Computed values

RPBE//rev-vdW-DF2 run on the reaction CCHCHC(O)CHC* → CCHCHCCHC* + O* on Rh(111) (remark: not checked against measurements) finished: energy change of the surface reaction, each species adsorbed on its own = -0.30 eV
optB88-vdW//rev-vdW-DF2 run on reaction cyclo[C(CH3)CH2CH2CHCH]* → MeCpH* + H* on Ir(211), MeCpH: 1-methylcyclopentadiene (remark: not checked against measurements) finished: energy change of the surface reaction, each species adsorbed on its own = -0.73 eV
RPBE//rev-vdW-DF2 run on reaction Ru(Me-amd)2(CO)2* + O* → Ru(Me-amd)2(CO)* + CO2* on Ru(10-15), Me-amd: N,N'-dimethylacetamidinate (remark: this method puts whole depositions too far uphill) finished: energy change of the surface reaction, each species adsorbed on its own = -0.19 eV
rev-vdW-DF2 run on reaction Hf(N(CH3)2)(NH2)* → Hf(N(CH3)2)* + NH2* on Hf/N-terminated HfN(100) (remark: this method puts whole depositions too far uphill; the program warned about an electronic state) finished: energy change of the surface reaction, each species adsorbed on its own = 1.41 eV
r²SCAN+rVV10//rev-vdW-DF2 run on AlH2Cl(ads) → AlH2(ads) + Cl(ads) on Al-terminated RuAl(100) (remark: this method puts whole depositions too far uphill) finished: energy change of the surface reaction, each species adsorbed on its own = 0.49 eV
HSE06-D3(BJ)//r²SCAN+rVV10 run on otherwise H-covered Si(110), reaction SiH2CH3* + H* → SiH2* + CH4(g) (elimination from an adsorbed fragment; the group's CH3 leaves with the other site's H) at two bonded surface atoms (Ge-SiH2CH3 and Ge-H), 1.25 nm² cell (remark: not checked against measurements; the path's product lies well above the lowest) finished: E(separated products) − E(initial state) = 1.86 eV, reaction energy (to the adsorbed products, before desorption) = 1.71 eV, ΔE_des (gaseous product) = 0.15 eV
r²SCAN+rVV10//rev-vdW-DF2 run on dissociation of adsorbed CHC(CF3)O into adsorbed CHC(CF2)O and F on Cu(111) (remark: not checked against measurements) finished: energy change of the surface reaction, each species adsorbed on its own = 0.68 eV
HSE06-D3(BJ)//r²SCAN+rVV10 run on pristine monoclinic ZrO2(-111), etch step HCl(g) → Cl (on 1 Zr) + H (on 1 O) (HCl splitting its H-Cl bond, starting over Zr and O), 1.33 nm² cell (remark: not checked against measurements) finished: ΔE from the separated reactants to the product = -2.14 eV